Crystal  Space group  Method  Remark  Direction-averaged hole mass m_h (harmonic mean) [m_e]
trigonal barium strontium oxide (BaSr2O3)  P-3m1, trigonal  PBEsol  doubtful  1.093